Computed values

Ti2Al (P63/mmc), neutral Ti-on-Al antisite, 36-atom cell by HSE → mean density of states in a window of roughly ±0.4 eV centred on EF 0.703 states/eV per atom
HfTi6Sn4 (R-3m), neutral Ti-on-Hf antisite, 44-atom cell by HSE → mean density of states in a window of roughly ±0.4 eV centred on EF 0.703 states/eV per atom
Ba2ZnGa4Ge3 (P-4m2), neutral barium vacancy, calculated in a cell of 30 atoms by r²SCAN → mean density of states in a window of roughly ±0.4 eV centred on EF 0.299 states/eV per atom
ScCoFeSi2 (I-4m2), Os substituting for Fe, 1 in 5 by WC → mean density of states in a window of roughly ±0.4 eV centred on EF 0.594 states/eV per atom